Simulation summary

We ran unimolecular rate theory on PBE0-D3(BJ) on gaseous AlH2(CH3O) (10 Pa in 100 Pa of N2) (remark: the same calculation in ωB97M-V missed its lab check on main-group rates) and found that its log10 of the total rate of unimolecular breakdown in one step, in s⁻¹, at 100 °C is -15.6, its log10 of the total rate of unimolecular breakdown in one step, in s⁻¹, at 200 °C is -9.1, its log10 of the total rate of unimolecular breakdown in one step, in s⁻¹, at 300 °C is -5.0, its log10 of the total rate of unimolecular breakdown in one step, in s⁻¹, at 400 °C is -2.3 and its T_dec (total one-step unimolecular decomposition rate = 0.01 s⁻¹) is 410 °C.

When gaseous SiBr3CH3 (10 Pa in 100 Pa of N2) is calculated with unimolecular rate theory on CCSD(T)//PBE0-D3(BJ) (remark: the same calculation in ωB97M-V missed its lab check on main-group rates), the log10 of the total rate of unimolecular breakdown in one step, in s⁻¹, at 100 °C is -32.2, the log10 of the total rate of unimolecular breakdown in one step, in s⁻¹, at 200 °C is -22.3, the log10 of the total rate of unimolecular breakdown in one step, in s⁻¹, at 300 °C is -15.6, the log10 of the total rate of unimolecular breakdown in one step, in s⁻¹, at 400 °C is -10.7 and the T_dec (total one-step unimolecular decomposition rate = 0.01 s⁻¹) is 715 °C.

When gaseous MoO2(acac)2 (10 Pa in 100 Pa of N2, acac: acetylacetonate) is calculated with unimolecular rate theory on PBE0-D3(BJ) (remark: the same calculation in ωB97M-V missed its lab check on main-group rates), the log10 of the total rate of unimolecular breakdown in one step, in s⁻¹, at 100 °C is -11.1, the log10 of the total rate of unimolecular breakdown in one step, in s⁻¹, at 200 °C is -6.2, the log10 of the total rate of unimolecular breakdown in one step, in s⁻¹, at 300 °C is -2.9, the log10 of the total rate of unimolecular breakdown in one step, in s⁻¹, at 400 °C is -0.6 and the T_dec (total one-step unimolecular decomposition rate = 0.01 s⁻¹) is 335 °C.

When gaseous BHBr2 (10 Pa in 100 Pa of N2) is calculated with unimolecular rate theory on PBE0-D3(BJ) (remark: the same calculation in ωB97M-V missed its lab check on main-group rates), the log10 of the total rate of unimolecular breakdown in one step, in s⁻¹, at 100 °C is -37.5, the log10 of the total rate of unimolecular breakdown in one step, in s⁻¹, at 200 °C is -27.1, the log10 of the total rate of unimolecular breakdown in one step, in s⁻¹, at 300 °C is -20.4 and the log10 of the total rate of unimolecular breakdown in one step, in s⁻¹, at 400 °C is -15.7.

We ran unimolecular rate theory on r²SCAN-D4//PBE0-D3(BJ) on gaseous AlHCl2 (10 Pa in 100 Pa of N2) (remark: the same calculation in ωB97M-V missed its lab check on main-group rates) and found that its log10 of the total rate of unimolecular breakdown in one step, in s⁻¹, at 100 °C is -25.8, its log10 of the total rate of unimolecular breakdown in one step, in s⁻¹, at 200 °C is -17.9, its log10 of the total rate of unimolecular breakdown in one step, in s⁻¹, at 300 °C is -12.8, its log10 of the total rate of unimolecular breakdown in one step, in s⁻¹, at 400 °C is -9.3 and its T_dec (total one-step unimolecular decomposition rate = 0.01 s⁻¹) is 800 °C.

We ran unimolecular rate theory on CCSD(T)//PBE0-D3(BJ) on gaseous SiI3OCH(CH3)2 (10 Pa in 100 Pa of N2) (remark: the same calculation in ωB97M-V missed its lab check on main-group rates) and found that its log10 of the total rate of unimolecular breakdown in one step, in s⁻¹, at 100 °C is -17.8, its log10 of the total rate of unimolecular breakdown in one step, in s⁻¹, at 200 °C is -11.0, its log10 of the total rate of unimolecular breakdown in one step, in s⁻¹, at 300 °C is -6.6, its log10 of the total rate of unimolecular breakdown in one step, in s⁻¹, at 400 °C is -3.5 and its T_dec (total one-step unimolecular decomposition rate = 0.01 s⁻¹) is 460 °C.

We ran unimolecular rate theory on r²SCAN-D4//PBE0-D3(BJ) on gaseous SiCl3OCH(CH2N(CH3)2)(CH3) (10 Pa in 100 Pa of N2) (remark: the same calculation in ωB97M-V missed its lab check on main-group rates; faster routes may be missing) and found that its log10 of the total rate of unimolecular breakdown in one step, in s⁻¹, at 100 °C is -15.1, its log10 of the total rate of unimolecular breakdown in one step, in s⁻¹, at 200 °C is -8.8, its log10 of the total rate of unimolecular breakdown in one step, in s⁻¹, at 300 °C is -4.7, its log10 of the total rate of unimolecular breakdown in one step, in s⁻¹, at 400 °C is -1.3 and its T_dec (total one-step unimolecular decomposition rate = 0.01 s⁻¹) is 380 °C.

We ran unimolecular rate theory on ωB97M-V//PBE0-D3(BJ) on gaseous Al(dmap)Cl2 (10 Pa in 100 Pa of N2, dmap: 1-dimethylamino-2-propoxide) (remark: this method missed its lab check on main-group rates) and found that its log10 of the total rate of unimolecular breakdown in one step, in s⁻¹, at 100 °C is -22.5, its log10 of the total rate of unimolecular breakdown in one step, in s⁻¹, at 200 °C is -14.2, its log10 of the total rate of unimolecular breakdown in one step, in s⁻¹, at 300 °C is -8.9, its log10 of the total rate of unimolecular breakdown in one step, in s⁻¹, at 400 °C is -5.4 and its T_dec (total one-step unimolecular decomposition rate = 0.01 s⁻¹) is 520 °C.

We ran unimolecular rate theory on r²SCAN-D4//PBE0-D3(BJ) on gaseous SiH2F2 (10 Pa in 100 Pa of N2) (remark: the same calculation in ωB97M-V missed its lab check on main-group rates) and found that its log10 of the total rate of unimolecular breakdown in one step, in s⁻¹, at 100 °C is -33.9, its log10 of the total rate of unimolecular breakdown in one step, in s⁻¹, at 200 °C is -23.9, its log10 of the total rate of unimolecular breakdown in one step, in s⁻¹, at 300 °C is -17.4 and its log10 of the total rate of unimolecular breakdown in one step, in s⁻¹, at 400 °C is -12.8.

When gaseous Nb(CH3O)5 (10 Pa in 100 Pa of N2) is calculated with unimolecular rate theory on PBE0-D3(BJ) (remark: the same calculation in ωB97M-V missed its lab check on main-group rates; faster routes may be missing), the log10 of the total rate of unimolecular breakdown in one step, in s⁻¹, at 100 °C is -12.3, the log10 of the total rate of unimolecular breakdown in one step, in s⁻¹, at 200 °C is -6.4, the log10 of the total rate of unimolecular breakdown in one step, in s⁻¹, at 300 °C is -3.0, the log10 of the total rate of unimolecular breakdown in one step, in s⁻¹, at 400 °C is -0.7 and the T_dec (total one-step unimolecular decomposition rate = 0.01 s⁻¹) is 340 °C.

We ran unimolecular rate theory on CCSD(T)//PBE0-D3(BJ) on gaseous Al(CH3CH(CH2)CH3)2F (10 Pa in 100 Pa of N2) (remark: the same calculation in ωB97M-V missed its lab check on main-group rates) and found that its log10 of the total rate of unimolecular breakdown in one step, in s⁻¹, at 100 °C is -4.8, its log10 of the total rate of unimolecular breakdown in one step, in s⁻¹, at 200 °C is -1.0, its log10 of the total rate of unimolecular breakdown in one step, in s⁻¹, at 300 °C is 1.4, its log10 of the total rate of unimolecular breakdown in one step, in s⁻¹, at 400 °C is 3.2 and its T_dec (total one-step unimolecular decomposition rate = 0.01 s⁻¹) is 170 °C.

We ran unimolecular rate theory on r²SCAN-D4//PBE0-D3(BJ) on gaseous AlH(CH3)Cl (10 Pa in 100 Pa of N2) (remark: the same calculation in ωB97M-V missed its lab check on main-group rates) and found that its log10 of the total rate of unimolecular breakdown in one step, in s⁻¹, at 100 °C is -26.2, its log10 of the total rate of unimolecular breakdown in one step, in s⁻¹, at 200 °C is -17.7, its log10 of the total rate of unimolecular breakdown in one step, in s⁻¹, at 300 °C is -12.1, its log10 of the total rate of unimolecular breakdown in one step, in s⁻¹, at 400 °C is -8.1 and its T_dec (total one-step unimolecular decomposition rate = 0.01 s⁻¹) is 660 °C.